Calculated properties

Crystal & Space group & Case & Method & Remark & Result \\
\hline
NiAl & Pm-3m, #221 & atomic H_ads on the (110) face, unreconstructed vicinal (5 4 -1) surface, steps along [1-11], terrace width 10.5 Å, one H per 9.9 Å of step length, H at a step site, bound to 1 step-edge and 1 terrace Ni atoms & RPBE on rescaled PBEsol geometries & not checked against measurements & E − E_terrace,min, lowest of 2 distinct values -0.05 eV; energy relative to the best terrace site, higher of 2 distinct values -0.04 eV \\
ordered Hf0.5Zr0.5O2 & Pc, #7 & Mn_Hf defect, polar orthorhombic phase, Hf and Zr in alternate (001) planes, charge -2, spin 5/2, about C1 symmetry, nucleus: O with 2 Zr at 2.11 to 2.19 Å, 1 Mn at 2.17 Å and 1 Hf at 2.18 Å, 2.17 Å from the atom with the most spin & r2SCAN on HSE06 geometries & in a test radical the isotropic part was over 25% off the all-electron value & isotropic ¹⁷O HFCC -7.22 MHz; ¹⁷O dipolar hyperfine coupling T (A∥ = a_iso + 2T) -1.01 MHz \\
the aqueous cleavage of the Si-O bond of Si(OH)3-OPO(OH)2 (a cluster model of phosphosilicate glass) by F⁻ with NH4⁺ & - & 3 further explicit waters, etchant at 1 mol/L, its parts already together, associative path & PBE0-D3(BJ)/SMD//B3LYP-D4 & this method missed its lab check; the change with temperature is unreliable & log10(k_Eyring/s⁻¹) per bond at 80 °C with 1 mol/L pre-associated etchant 6.6 \\
glassy TiO2 & - & one N2 molecule, at one cell's bottleneck, in a ring of 7 Ti and 7 O atoms, centred 1.51 Å from the nearest atom of the undisturbed glass, closest contact N to Ti 2.21 Å & rev-vdW-DF2 on r2SCAN+rVV10 geometries & not checked against measurements; a learned potential made the glass; bonds of the glass change; a lower path may be missing & ETS − E_gas for permeation (TS: highest point of the easiest path through the glass, gas: free-gas reference state) 3.79 eV; diffusion barrier (highest point on the lowest-barrier path through the glass, relative to the lowest-energy site) 2.56 eV \\
gaseous AlCl(NH2) & - & name: amidochloroaluminium & binary-encounter-Bethe (BEB) theory on G0W0 levels//ωB97X-D3(BJ) & not checked against measurements & position of the maximum in the electron ionisation cross-section 64 eV \\
bare Ru(10-10) & - & ordered monolayer of the amine C4H11N (R-NH2 → RNH2*, R = butyl), 3.49 molecules per nm², 2 per cell & optB88-vdW on rev-vdW-DF2 geometries & this kind of calculation missed its lab check; such changes were mostly too negative; noisy by about 0.05 eV & work function change upon coating -2.62 eV \\
the gas-phase protolysis SiH3N(CH3)2 + (CH3)2NNH2 → SiH2(N(CH3)2)(NHN(CH3)2) + H2 & - & - & r2SCAN-D4//ωB97X-D3(BJ) & the same calculation in ωB97M-V missed its lab check on activation energies & Δ‡H at 298 K (singlet PES, referenced to separated reactants) 123.2 kJ/mol \\
cation-codoped polar orthorhombic HfO2 containing Y (6.25% of cation sites) and Ta (6.25% of cation sites) & - & (001) thin film, +2% epitaxial strain, one Hf28Y2Ta2O64 SQS supercell, lowest unconstrained path found for ferroelectric switching of 32 f.u. & DFT (r2SCAN) & not checked against measurements; the path passes a structure below both polar states; its saddle is one of uniform reversal & ferroelectric switching barrier 4.0 meV per formula unit \\
the reaction CH3CH(CH3)OH* → CH3CH(CH3)O* + H* on Rh(111) precovered with 1.9 (MeCp) per nm² & - & 1.57 nm² cell & harmonic transition-state theory on optB88-vdW//rev-vdW-DF2 & the same calculation in rev-vdW-DF2 missed its lab check on clean surfaces' barriers; any barrier to entering the layer is left out; may be too fast, as any rise to the separated fragments isn't counted & log10 of the reactive sticking coefficient at 300 °C, neglecting site blocking by the layer -0.9 \\
bare WC(0001), ending in W & - & ordered monolayer of the thiol C10H5F17S (R-SH → RS* + ½ H2, R = 1H,1H,2H,2H-perfluorodecyl), 2.28 molecules/nm², 1 per cell & r2SCAN+rVV10 on rev-vdW-DF2 geometries & this kind of calculation missed its lab check; such changes were mostly too negative & work function change upon coating -1.03 eV \\
surface reaction Al(CH3CH(CH2)CH3)_ads → Al_ads + CH3CH(CH2)CH3_ads on Al/Ru-terminated RuAl(110) & - & - & harmonic transition-state theory on r2SCAN+rVV10//rev-vdW-DF2 & the same calculation in rev-vdW-DF2 missed its lab check on barriers; the slab's lower magnetic state isn't used & log10(k1/s⁻¹), forward step, T = 200 °C 3.0; log10(k1/s⁻¹), forward step, T = 300 °C 4.6; log10(k1/s⁻¹), forward step, T = 400 °C 5.8; log₁₀(k_−1/s⁻¹), reverse step, per site with θ = 1 for each reacting adsorbate, T = 300 °C 5.2 \\
hydroxylated rutile SnO2(110) carrying 4.7 atop and 4.7 bridging OH per square nanometre, after 7.0 OH per square nanometre were swapped for Br & - & in-plane supercell area: 1.29 nm2 & HSE06//r2SCAN+rVV10 & sensitive to the slab's thickness & highest occupied state of the slab's upper half relative to the vacuum level -6.43 eV; E_LUMO − E_vac for the upper half of the slab -5.70 eV \\